1. TiTaNb3 [C2/m]: DFT (r2SCAN) mean Bader basin volume (Ti) 12.1 Å³, mean Bader basin volume (Ta) 20.2 Å³, mean Bader basin volume (Nb) 19.0 Å³